Computed values

[HISS] TiS₂I₂, substitutional hafnium impurity at the titanium site in a sheet, 1-in-8 replacement: electron affinity χ = 4.58 eV
[HLE17] Ag₂BaGeS₄ (space group I222), (001) face, 4.0 Å slab: electron affinity χ = 4.25 eV